Relaxed structures from a DFT study of Ge on Si's site near the interface of SiO2 on Si0.75Ge0.25(001) strained to Si

They can include metastable forms and reference structures, such as a clean host or a free molecule. Learned potentials proposed many of the starting structures, and made any amorphous part.

A periodic cell (Ge21H6O69Si112, charge -2), relaxed in r2SCAN:
208
Lattice="10.8886 0 0 0 10.8886 0 0.5327 0.1803 30.2467" pbc="T T T"
O 2.836 8.208 0.135
O 8.344 2.721 0.234
Si 1.681 7.122 0.62
Si 1.329 1.28 0.739
Si 4.428 4.118 0.669
Si 3.96 9.315 0.654
Si 7.277 1.578 0.781
Si 7.487 7.388 0.798
Si 9.163 9.109 0.783
Si 9.462 3.775 0.856
Si 2.835 5.426 1.855
Si 2.867 0.039 1.991
Si 8.357 5.523 1.985
Si 0.116 8.216 1.989
Si 5.6 8.21 1.96
Si 5.71 2.776 2.074
Si 8.31 10.856 2.112
Si 0.068 2.601 2.182
Si 4.241 1.416 3.341
Si 1.53 4.067 3.315
Si 4.218 6.793 3.272
Si 7.033 4.158 3.413
Si 9.723 6.817 3.392
Si 1.5 9.559 3.36
Si 6.875 9.554 3.423
Si 9.624 1.292 3.536
Si 2.898 2.769 4.705
Ge 5.547 5.451 4.747
Si 2.89 8.176 4.658
Si 8.319 8.193 4.701
Si 8.327 2.767 4.787
Ge 0.153 5.399 4.76
Ge 0.138 10.825 4.847
Ge 5.521 10.906 4.799
Ge 1.553 6.834 6.136
Ge 1.542 1.409 6.157
Ge 6.947 1.417 6.186
Si 4.202 4.082 6.161
Si 9.673 4.058 6.194
Ge 6.968 6.855 6.153
Si 4.163 9.498 6.152
Si 9.62 9.476 6.192
Si 5.546 2.759 7.549
Si 2.88 5.436 7.541
Si 8.312 5.424 7.521
Si 11.003 8.149 7.524
Si 5.546 8.194 7.529
Si 2.853 10.866 7.53
Si 8.303 10.876 7.542
Si 11.019 2.725 7.558
Si 4.185 1.383 8.869
Si 9.639 1.373 8.907
Si 1.523 4.064 8.892
Si 6.959 4.078 8.891
Si 4.204 6.834 8.903
Si 9.648 6.797 8.879
Si 1.485 9.505 8.875
Si 6.926 9.53 8.892
Si 8.293 8.157 10.212
Si 2.878 2.731 10.264
Si 8.301 2.742 10.274
Ge 5.564 5.425 10.277
Ge 10.998 5.395 10.259
Si 2.849 8.197 10.258
Ge 10.983 10.841 10.28
Ge 5.52 10.902 10.261
Si 9.585 9.461 11.645
Ge 1.521 1.362 11.67
Ge 6.894 1.418 11.697
Si 4.211 4.056 11.689
Si 9.647 4.056 11.695
Ge 1.515 6.791 11.666
Ge 6.968 6.828 11.691
Si 4.152 9.563 11.674
Si 11.018 2.711 13.032
Si 10.92 8.095 12.993
Si 5.534 8.23 12.983
Si 8.215 10.807 12.973
Si 5.52 2.775 13.149
Si 2.903 5.413 13.054
Si 8.325 5.417 13.082
Si 2.847 10.889 13.12
Si 9.588 1.279 14.237
Si 1.405 9.419 14.3
Si 1.542 4.045 14.387
Si 4.248 6.879 14.358
Si 6.863 9.52 14.414
Si 4.168 1.416 14.538
Si 6.965 4.125 14.489
Si 9.629 6.796 14.482
Si 10.877 10.739 15.562
Si 8.357 2.639 15.688
Si 2.786 8.147 15.69
Ge 11.072 5.4 15.797
Ge 5.753 5.735 15.828
Si 8.258 8.219 15.786
Si 3.018 2.973 15.912
Ge 5.558 10.912 15.892
O 1.061 0.873 16.279
Si 10.061 3.607 16.966
Si 7.279 1.157 17.143
Si 4.191 4.6 17.064
Si 1.793 6.562 17.106
Si 3.934 9.605 17.084
Si 9.4 9.756 17.078
Si 0.809 2.006 17.405
O 2.316 2.618 17.424
Ge 6.916 7.186 17.485
O 3.009 5.597 17.649
O 8.349 10.899 17.654
H 3.007 10.52 17.809
O 4.993 3.974 18.346
H 9.639 3.961 18.336
O 1.086 7.202 18.436
O 9.975 8.969 18.413
O 6.79 2.01 18.459
Si 5.321 8.57 18.602
O 0.346 1.215 18.746
Si 6.299 3.412 19.099
O 7.524 4.484 19.164
O 9.569 6.421 19.201
Si 10.614 7.673 19.154
Si 7.979 6.045 19.363
O 5.909 9.869 19.461
O 4.744 7.55 19.774
Si 10.918 1.252 20.316
O 9.316 1.184 20.632
O 5.822 3.129 20.609
O 11.028 8.146 20.653
O 0.653 2.616 20.894
O 4.624 0.814 21.037
O 7.712 6.366 20.957
Si 5.618 10.433 20.951
O 0.684 10.796 20.961
O 3.241 2.995 21.285
Si 4.545 7.697 21.374
Si 4.705 2.37 21.48
O 1.564 4.995 21.612
Si 10.908 9.457 21.59
O 7.018 10.933 21.569
O 3.015 7.303 21.729
Si 8.585 0.289 21.779
Si 1.75 3.375 21.795
O 4.916 9.226 21.79
O 9.324 9.736 21.826
O 5.497 6.707 22.221
Si 7.002 6.148 22.398
Si 2.285 6.109 22.539
O 6.975 4.586 22.849
O 5.222 2.552 23.012
O 0.748 9.2 23.002
O 8.803 1.07 23.173
O 1.461 2.878 23.303
O 3.417 5.287 23.352
O 1.27 6.722 23.631
O 7.707 6.984 23.597
Si 6.188 3.563 23.839
H 1.917 3.278 24.052
Si 0.634 8.103 24.179
O 9.986 7.822 24.514
Ge 8.085 1.211 24.736
O 7.187 2.695 24.765
O 5.313 4.447 24.873
Si 3.873 5.159 24.887
Si 8.569 7.225 24.947
O 7.087 10.702 25.064
O 2.731 4.212 25.544
O 1.373 8.641 25.49
O 3.969 6.602 25.583
O 8.761 5.811 25.725
O 9.415 1.354 25.83
O 7.902 8.324 25.941
O 5.386 8.82 25.999
H 2.842 10.601 26.099
Si 6.839 9.529 26.171
O 0.767 2.72 26.434
Si 4.486 7.66 26.701
Si 2.122 9.458 26.672
Si 10.178 2.249 26.939
Si 2.049 3.594 26.879
O 9.335 3.614 27.209
Si 8.982 5.203 27.219
O 3.193 8.407 27.326
O 3.14 2.642 27.579
O 6.936 10.221 27.634
O 5.319 4.153 27.653
O 1.044 10.002 27.742
O 1.662 4.824 27.836
O 5.354 6.822 27.784
O 10.207 6.033 27.906
O 5.376 1.453 27.982
O 7.604 5.414 28.023
O 10.383 1.257 28.201
Si 4.588 2.833 28.274
Si 6.028 5.452 28.347
Si 6.17 0.248 28.743
Si 0.593 5.559 28.811
Si 11.041 10.794 28.845
O 9.932 9.779 29.44
O 1.382 6.768 29.526
O 5.131 10.193 29.541
H 7.727 7.329 29.608
O 7.243 0.963 29.701
O 10.916 4.47 29.843
O 4.437 3.139 29.85
O 5.801 5.359 29.947
H 2.358 2.414 29.988
O 1.051 0.32 30.109

A periodic cell (Ge21H6O69Si112, charge -1, net moment 1 μB), relaxed in r2SCAN:
208
Lattice="10.8886 0 0 0 10.8886 0 0.5327 0.1803 30.2467" pbc="T T T"
O 2.827 8.198 0.147
O 8.334 2.712 0.242
Si 1.669 7.108 0.61
Si 3.953 9.31 0.643
Si 1.312 1.266 0.727
Si 4.419 4.111 0.654
Si 7.264 1.566 0.771
Si 9.454 3.772 0.844
Si 7.472 7.378 0.782
Si 9.152 9.102 0.771
Si 2.827 5.417 1.851
Si 2.856 0.035 1.984
Si 8.343 5.519 1.977
Si 0.108 8.207 1.981
Si 5.593 8.201 1.954
Si 5.698 2.767 2.065
Si 8.301 10.85 2.107
Si 0.062 2.599 2.175
Si 4.232 1.406 3.337
Si 1.518 4.065 3.315
Si 4.212 6.781 3.267
Si 7.019 4.151 3.405
Si 9.714 6.808 3.385
Si 6.865 9.55 3.418
Si 1.489 9.554 3.353
Si 9.621 1.283 3.527
Si 2.889 2.762 4.707
Ge 5.543 5.445 4.745
Si 2.883 8.172 4.656
Si 8.311 8.188 4.705
Si 8.322 2.76 4.782
Ge 0.15 5.401 4.76
Ge 0.134 10.821 4.843
Ge 5.518 10.906 4.797
Ge 1.547 6.832 6.132
Ge 6.958 6.846 6.148
Si 4.16 9.497 6.147
Ge 1.532 1.401 6.153
Ge 6.942 1.413 6.181
Si 4.198 4.078 6.158
Si 9.669 4.057 6.186
Si 9.617 9.474 6.191
Si 5.549 2.757 7.548
Si 2.877 5.44 7.539
Si 8.31 5.425 7.519
Si 11.005 8.149 7.526
Si 5.546 8.193 7.527
Si 2.85 10.868 7.529
Si 8.3 10.88 7.543
Si 11.018 2.724 7.557
Si 4.185 1.382 8.868
Si 9.64 1.371 8.911
Si 1.52 4.066 8.891
Si 6.956 4.081 8.894
Si 4.205 6.832 8.905
Si 9.65 6.793 8.878
Si 1.482 9.509 8.88
Si 6.923 9.532 8.891
Si 8.295 8.16 10.214
Si 2.882 2.735 10.266
Si 8.302 2.744 10.281
Ge 5.57 5.432 10.283
Ge 11.001 5.398 10.263
Si 2.851 8.199 10.265
Ge 5.522 10.905 10.262
Ge 10.99 10.85 10.287
Si 9.591 9.467 11.644
Ge 1.528 1.368 11.674
Ge 6.892 1.417 11.696
Si 4.216 4.063 11.69
Si 9.652 4.061 11.699
Ge 1.514 6.792 11.667
Ge 6.973 6.831 11.693
Si 4.159 9.566 11.677
Si 11.029 2.715 13.04
Si 10.929 8.1 12.999
Si 5.547 8.235 12.99
Si 8.218 10.817 12.977
Si 2.908 5.426 13.059
Si 8.331 5.427 13.089
Si 2.854 10.898 13.126
Si 5.532 2.78 13.153
Si 9.595 1.285 14.242
Si 1.412 9.426 14.306
Si 1.549 4.055 14.396
Si 4.258 6.885 14.365
Si 6.871 9.527 14.422
Si 4.179 1.42 14.547
Si 6.972 4.133 14.497
Si 9.639 6.8 14.491
Si 10.889 10.75 15.572
Si 8.367 2.648 15.697
Si 2.795 8.156 15.696
Ge 11.083 5.409 15.808
Ge 5.763 5.744 15.837
Si 8.267 8.225 15.796
Si 3.027 2.979 15.922
Ge 5.571 10.919 15.901
O 1.072 0.893 16.272
Si 10.071 3.615 16.975
Si 4.202 4.606 17.073
Si 1.804 6.572 17.116
Si 3.944 9.614 17.089
Si 9.413 9.763 17.088
Si 7.29 1.165 17.151
Si 0.817 2.01 17.416
O 2.324 2.626 17.429
Ge 6.926 7.194 17.494
O 3.019 5.604 17.65
O 8.361 10.907 17.655
H 3.013 10.535 17.8
O 5.005 3.98 18.349
H 9.646 3.975 18.342
O 1.096 7.212 18.44
O 9.988 8.975 18.416
O 6.798 2.016 18.461
Si 5.328 8.58 18.611
O 0.349 1.206 18.742
Si 6.309 3.417 19.107
O 7.535 4.489 19.157
O 9.579 6.428 19.198
Si 10.624 7.68 19.164
Si 7.992 6.047 19.37
O 5.915 9.879 19.46
O 4.751 7.555 19.773
Si 10.925 1.253 20.318
O 9.323 1.189 20.632
O 5.833 3.135 20.614
O 11.036 8.152 20.66
O 0.664 2.624 20.873
O 4.627 0.822 21.031
O 7.718 6.365 20.959
Si 5.622 10.442 20.954
O 0.691 10.8 20.965
O 3.249 3.009 21.272
Si 4.549 7.703 21.377
Si 4.708 2.377 21.481
O 1.566 5.002 21.605
Si 10.912 9.463 21.598
O 7.023 10.942 21.567
O 3.02 7.308 21.727
Si 8.589 0.295 21.78
Si 1.756 3.382 21.784
O 4.92 9.233 21.787
O 9.327 9.741 21.824
O 5.504 6.713 22.219
Si 7.005 6.149 22.401
Si 2.288 6.113 22.536
O 6.975 4.589 22.854
O 5.22 2.557 23.014
O 0.744 9.205 23.012
O 8.806 1.074 23.175
O 1.465 2.874 23.287
O 3.419 5.288 23.348
O 1.277 6.726 23.631
O 7.716 6.988 23.593
Si 6.187 3.566 23.842
H 1.919 3.272 24.037
Si 0.637 8.102 24.185
O 9.994 7.813 24.531
Ge 8.078 1.209 24.733
O 7.184 2.693 24.769
O 5.311 4.448 24.878
Si 3.869 5.156 24.884
Si 8.571 7.222 24.948
O 7.081 10.698 25.058
O 2.726 4.204 25.536
O 1.38 8.641 25.495
O 3.956 6.596 25.589
O 8.748 5.804 25.726
O 9.401 1.342 25.839
O 7.9 8.319 25.94
O 5.381 8.813 25.993
H 2.84 10.607 26.114
Si 6.834 9.522 26.161
O 0.759 2.71 26.428
Si 4.481 7.656 26.698
Si 2.125 9.457 26.677
Si 10.171 2.241 26.936
Si 2.041 3.585 26.866
O 9.332 3.607 27.214
Si 8.973 5.195 27.214
O 3.196 8.408 27.335
O 3.131 2.633 27.575
O 6.928 10.211 27.628
O 5.312 4.146 27.654
O 1.656 4.813 27.831
O 5.352 6.819 27.784
O 1.044 9.992 27.753
O 10.197 6.027 27.905
O 5.369 1.447 27.98
O 7.6 5.403 28.032
O 10.381 1.253 28.206
Si 4.578 2.826 28.265
Si 6.022 5.447 28.34
Si 6.163 0.239 28.73
Si 0.586 5.549 28.797
Si 11.03 10.785 28.84
O 9.915 9.769 29.434
O 1.373 6.758 29.521
O 5.123 10.186 29.537
H 7.716 7.327 29.592
O 7.234 0.948 29.699
O 4.422 3.13 29.846
O 10.913 4.464 29.84
O 5.791 5.355 29.944
H 2.344 2.389 29.968
O 1.022 0.3 30.126

A periodic cell (Ge21H6O69Si112), relaxed in r2SCAN:
208
Lattice="10.8886 0 0 0 10.8886 0 0.5327 0.1803 30.2467" pbc="T T T"
O 8.327 2.703 0.248
O 2.82 8.187 0.158
Si 4.411 4.103 0.639
Si 1.659 7.094 0.598
Si 3.947 9.304 0.631
Si 1.297 1.253 0.713
Si 7.254 1.553 0.757
Si 9.45 3.767 0.829
Si 7.459 7.366 0.763
Si 9.143 9.094 0.758
Si 2.82 5.408 1.844
Si 5.589 8.191 1.946
Si 2.847 0.03 1.975
Si 8.333 5.513 1.966
Si 0.102 8.197 1.97
Si 5.689 2.757 2.053
Si 8.293 10.843 2.099
Si 0.057 2.595 2.168
Si 4.226 1.396 3.331
Si 1.508 4.062 3.313
Si 4.208 6.768 3.26
Si 1.479 9.548 3.343
Si 7.007 4.142 3.394
Si 9.707 6.798 3.377
Si 6.856 9.544 3.411
Si 9.62 1.273 3.516
Si 2.882 2.755 4.709
Ge 5.541 5.439 4.741
Si 2.877 8.166 4.654
Si 8.304 8.181 4.709
Si 8.319 2.751 4.778
Ge 0.148 5.403 4.758
Ge 0.132 10.816 4.838
Ge 5.516 10.904 4.794
Ge 1.524 1.393 6.149
Ge 1.541 6.829 6.129
Ge 6.949 6.836 6.143
Si 4.158 9.496 6.142
Ge 6.938 1.407 6.176
Si 4.197 4.074 6.154
Si 9.668 4.056 6.178
Si 9.616 9.474 6.189
Si 5.554 2.755 7.549
Si 2.876 5.444 7.539
Si 8.309 5.428 7.519
Si 5.549 8.191 7.527
Si 11.009 8.15 7.53
Si 2.848 10.872 7.531
Si 8.3 10.884 7.545
Si 0.133 2.723 7.557
Si 4.188 1.38 8.87
Si 9.643 1.369 8.916
Si 1.518 4.069 8.893
Si 6.953 4.084 8.899
Si 4.209 6.83 8.909
Si 9.655 6.79 8.881
Si 1.481 9.514 8.887
Si 6.92 9.534 8.893
Si 8.299 8.163 10.22
Si 2.886 2.74 10.271
Si 8.305 2.747 10.29
Ge 5.577 5.44 10.291
Ge 11.007 5.403 10.271
Si 2.854 8.201 10.274
Ge 5.528 10.911 10.268
Ge 10.999 10.86 10.297
Si 9.597 9.475 11.646
Ge 1.535 1.374 11.681
Ge 6.893 1.42 11.7
Si 4.222 4.071 11.694
Si 9.658 4.066 11.705
Ge 1.515 6.795 11.672
Ge 6.979 6.835 11.699
Si 4.168 9.569 11.683
Si 11.04 2.721 13.05
Si 10.938 8.106 13.007
Si 5.558 8.241 13
Si 8.223 10.827 12.985
Si 2.913 5.438 13.067
Si 8.338 5.436 13.099
Si 2.861 10.908 13.135
Si 5.542 2.788 13.161
Si 9.602 1.293 14.25
Si 1.419 9.434 14.315
Si 1.556 4.064 14.406
Si 4.268 6.892 14.374
Si 6.88 9.535 14.432
Si 6.979 4.143 14.508
Si 9.648 6.806 14.502
Si 4.19 1.425 14.557
Si 10.899 10.761 15.582
Si 8.376 2.658 15.707
Si 2.805 8.165 15.703
Ge 11.092 5.418 15.819
Ge 5.774 5.754 15.846
Si 8.277 8.232 15.807
Si 3.036 2.986 15.934
Ge 5.581 10.927 15.91
O 1.082 0.913 16.264
Si 10.081 3.623 16.986
Si 4.211 4.614 17.083
Si 1.814 6.582 17.126
Si 3.952 9.624 17.095
Si 9.424 9.771 17.1
Si 7.299 1.173 17.161
Si 0.825 2.015 17.425
O 2.332 2.633 17.435
Ge 6.936 7.202 17.504
O 3.028 5.613 17.652
O 8.37 10.915 17.657
H 3.018 10.55 17.793
H 9.651 3.987 18.349
O 5.016 3.987 18.352
O 1.104 7.222 18.444
O 9.998 8.98 18.421
O 6.803 2.023 18.465
Si 5.335 8.588 18.62
O 0.349 1.197 18.737
Si 6.317 3.423 19.117
O 7.544 4.494 19.154
O 9.587 6.434 19.198
Si 10.633 7.686 19.175
Si 8.003 6.049 19.38
O 5.922 9.889 19.459
O 4.757 7.559 19.772
Si 10.929 1.256 20.318
O 9.329 1.196 20.631
O 5.838 3.141 20.62
O 11.043 8.158 20.668
O 0.673 2.633 20.849
O 4.63 0.828 21.028
O 7.724 6.367 20.962
Si 5.626 10.45 20.957
O 0.697 10.806 20.969
O 3.253 3.016 21.271
Si 4.553 7.707 21.379
Si 4.709 2.382 21.484
O 1.569 5.01 21.595
Si 10.917 9.471 21.605
O 7.027 10.952 21.566
O 3.023 7.313 21.723
Si 8.594 0.302 21.78
Si 1.757 3.39 21.773
O 4.926 9.237 21.784
O 9.33 9.747 21.821
O 5.507 6.713 22.215
Si 7.007 6.149 22.404
Si 2.29 6.117 22.531
O 6.976 4.59 22.857
O 5.221 2.558 23.017
O 0.743 9.212 23.021
O 8.811 1.078 23.177
O 1.451 2.878 23.272
O 3.42 5.29 23.343
O 1.28 6.729 23.626
O 7.717 6.99 23.593
Si 6.188 3.567 23.845
H 1.911 3.265 24.025
Si 0.639 8.102 24.187
O 9.998 7.807 24.537
Ge 8.072 1.206 24.729
O 7.183 2.693 24.774
O 5.311 4.45 24.879
Si 3.865 5.151 24.878
Si 8.572 7.22 24.947
O 7.073 10.694 25.05
O 2.724 4.19 25.526
O 1.38 8.636 25.5
O 3.942 6.586 25.597
O 8.741 5.798 25.725
O 9.386 1.327 25.849
O 7.9 8.316 25.941
O 5.377 8.803 25.982
Si 6.829 9.515 26.147
H 2.833 10.612 26.122
O 0.75 2.699 26.419
Si 4.476 7.651 26.693
Si 2.125 9.454 26.678
Si 10.164 2.233 26.932
Si 2.032 3.575 26.85
O 9.33 3.6 27.218
Si 8.964 5.186 27.209
O 3.199 8.41 27.34
O 3.116 2.626 27.574
O 6.917 10.202 27.619
O 5.298 4.142 27.653
O 1.645 4.805 27.816
O 5.347 6.818 27.785
O 1.044 9.981 27.764
O 10.181 6.022 27.912
O 5.359 1.443 27.979
O 7.592 5.391 28.033
O 10.38 1.249 28.209
Si 4.564 2.821 28.256
Si 6.013 5.443 28.331
Si 6.154 0.231 28.715
Si 0.579 5.539 28.781
Si 11.019 10.776 28.834
O 9.899 9.758 29.427
O 1.366 6.746 29.514
O 5.117 10.18 29.533
H 7.709 7.32 29.573
O 7.227 0.933 29.692
O 4.407 3.122 29.843
O 10.917 4.454 29.837
H 2.33 2.365 29.946
O 5.782 5.35 29.94
O 0.992 0.28 30.142

A periodic cell (Ge21H6O69Si112), relaxed in HSE06:
208
Lattice="10.8886 0 0 0 10.8886 0 0.5327 0.1803 30.2467" pbc="T T T"
O 2.831 8.179 0.187
O 8.329 2.702 0.279
Si 4.421 4.111 0.648
Si 1.671 7.087 0.62
Si 1.304 1.241 0.726
Si 3.955 9.296 0.656
Si 7.258 1.551 0.777
Si 7.474 7.364 0.795
Si 9.158 9.095 0.778
Si 9.453 3.764 0.855
Si 2.835 5.409 1.864
Si 2.845 0.016 1.994
Si 8.339 5.509 1.992
Si 0.11 8.19 1.986
Si 5.598 8.187 1.966
Si 5.689 2.754 2.063
Si 8.3 10.841 2.114
Si 0.067 2.587 2.179
Si 4.226 1.392 3.338
Si 1.518 4.056 3.32
Si 4.217 6.767 3.277
Si 7.009 4.136 3.406
Si 9.715 6.795 3.391
Si 1.484 9.538 3.36
Si 6.864 9.54 3.422
Si 9.626 1.271 3.527
Si 2.888 2.751 4.716
Si 2.884 8.161 4.667
Si 8.31 8.178 4.717
Si 8.324 2.748 4.785
Ge 0.157 5.396 4.764
Ge 5.546 5.434 4.753
Ge 0.135 10.811 4.848
Ge 5.519 10.902 4.8
Ge 1.548 6.822 6.137
Ge 6.955 6.833 6.15
Si 4.163 9.492 6.148
Ge 1.529 1.389 6.154
Ge 6.943 1.403 6.181
Si 4.199 4.069 6.162
Si 9.673 4.051 6.182
Si 9.619 9.469 6.196
Si 2.881 5.438 7.545
Si 8.315 5.422 7.521
Si 11.013 8.145 7.531
Si 5.553 8.188 7.53
Si 2.854 10.866 7.533
Si 8.303 10.879 7.548
Si 0.135 2.719 7.559
Si 5.558 2.751 7.551
Si 4.192 1.377 8.868
Si 9.645 1.366 8.914
Si 1.522 4.063 8.892
Si 6.959 4.079 8.896
Si 4.212 6.827 8.909
Si 9.658 6.786 8.878
Si 1.485 9.508 8.883
Si 6.924 9.53 8.893
Si 8.302 8.158 10.213
Si 2.89 2.735 10.264
Si 8.307 2.743 10.286
Ge 5.582 5.435 10.284
Ge 11.011 5.401 10.266
Si 2.856 8.197 10.269
Ge 5.532 10.907 10.265
Ge 11.002 10.855 10.289
Si 9.6 9.47 11.637
Ge 1.539 1.368 11.672
Ge 6.896 1.416 11.698
Si 4.224 4.066 11.684
Si 9.659 4.063 11.696
Ge 1.518 6.792 11.669
Ge 6.981 6.832 11.691
Si 4.167 9.566 11.674
Si 11.041 2.718 13.033
Si 10.938 8.106 13
Si 5.556 8.237 12.986
Si 8.228 10.818 12.975
Si 2.919 5.431 13.055
Si 8.339 5.431 13.086
Si 2.863 10.902 13.126
Si 5.54 2.785 13.152
Si 9.609 1.289 14.232
Si 1.422 9.433 14.306
Si 1.557 4.058 14.385
Si 4.268 6.888 14.359
Si 6.878 9.529 14.415
Si 4.187 1.421 14.545
Si 6.978 4.139 14.491
Si 9.643 6.805 14.485
Si 10.897 10.758 15.568
Si 8.376 2.651 15.676
Si 2.808 8.159 15.688
Ge 11.093 5.414 15.787
Ge 5.775 5.753 15.83
Si 8.264 8.222 15.79
Si 3.027 2.98 15.917
Ge 5.581 10.92 15.892
O 1.069 0.895 16.279
Si 10.076 3.623 16.949
Si 7.301 1.172 17.134
Si 4.207 4.608 17.059
Si 1.812 6.574 17.103
Si 3.956 9.616 17.08
Si 9.413 9.762 17.07
Si 0.816 2.019 17.415
O 2.321 2.633 17.412
Ge 6.932 7.194 17.498
O 3.025 5.607 17.625
O 8.369 10.913 17.624
H 3.02 10.543 17.772
O 5.021 3.986 18.322
H 9.632 4.002 18.302
O 6.809 2.033 18.429
O 1.092 7.21 18.414
O 9.993 8.966 18.38
Si 5.329 8.585 18.615
O 0.339 1.238 18.744
Si 6.315 3.421 19.094
O 7.539 4.492 19.149
Si 10.629 7.685 19.149
O 9.583 6.436 19.195
Si 8.004 6.043 19.378
O 5.91 9.886 19.452
O 4.754 7.563 19.77
Si 10.924 1.273 20.324
O 9.327 1.207 20.642
O 5.823 3.13 20.588
O 11.051 8.176 20.629
O 0.666 2.641 20.873
Si 5.623 10.447 20.948
O 4.628 0.824 21.02
O 7.731 6.355 20.96
O 0.693 10.816 20.954
O 3.247 3.009 21.27
Si 4.559 7.709 21.376
Si 4.704 2.377 21.467
O 7.027 10.943 21.548
O 1.575 5.007 21.617
Si 10.915 9.477 21.578
O 3.035 7.304 21.724
Si 8.591 0.294 21.771
Si 1.759 3.388 21.787
O 4.922 9.24 21.778
O 9.329 9.743 21.787
O 5.526 6.733 22.213
Si 7.017 6.151 22.404
Si 2.296 6.121 22.541
O 6.961 4.595 22.856
O 5.225 2.555 22.993
O 0.731 9.213 22.995
O 8.801 1.04 23.181
O 1.466 2.872 23.284
O 3.42 5.299 23.359
O 1.285 6.747 23.623
O 7.742 6.976 23.594
Si 6.18 3.559 23.832
H 1.91 3.268 24.037
Si 0.641 8.12 24.174
O 10.007 7.821 24.543
Ge 8.072 1.204 24.73
O 7.182 2.685 24.745
O 5.296 4.417 24.879
Si 3.867 5.146 24.889
Si 8.585 7.228 24.951
O 7.071 10.709 25.085
O 2.715 4.206 25.543
O 1.39 8.674 25.473
O 3.972 6.577 25.603
O 8.765 5.818 25.742
O 9.391 1.353 25.835
O 7.902 8.328 25.931
O 5.385 8.801 26.008
H 2.844 10.624 26.15
Si 6.831 9.52 26.166
O 0.759 2.697 26.437
Si 4.481 7.645 26.704
Si 2.126 9.458 26.676
Si 10.167 2.236 26.932
Si 2.037 3.578 26.866
O 9.341 3.608 27.221
Si 8.977 5.193 27.221
O 3.191 8.398 27.327
O 3.132 2.638 27.579
O 6.914 10.2 27.641
O 5.326 4.133 27.669
O 1.643 4.793 27.842
O 5.343 6.809 27.8
O 1.039 9.968 27.763
O 10.191 6.018 27.936
O 5.357 1.44 28.014
O 7.602 5.402 28.035
O 10.372 1.232 28.194
Si 4.574 2.826 28.272
Si 6.025 5.441 28.342
Si 6.157 0.229 28.74
Si 0.584 5.532 28.807
Si 11.022 10.771 28.832
O 9.914 9.756 29.449
O 1.38 6.729 29.543
H 7.729 7.309 29.607
O 5.129 10.178 29.566
O 7.23 0.932 29.714
O 4.402 3.143 29.851
O 10.915 4.459 29.866
O 5.799 5.348 29.95
H 2.374 2.356 29.983
O 1.001 0.294 30.127
